First-principles data

amorphous Ta2O5 with 4.7×10¹⁴ OH/cm², reaction C2H5O* + H2 → EtOH + H* at a full inhibitor layer of ethanol (bound by EtOH + OH* → C2H5O* + H2O; 4.7 per nm²), surface cell area 1.27 nm²; r2SCAN+rVV10 (remark: one patch of a glass that a learned potential made; the slab has a lower form); interatomic distance across the newly formed H–Ta bond in the relaxed product: 1.97 Å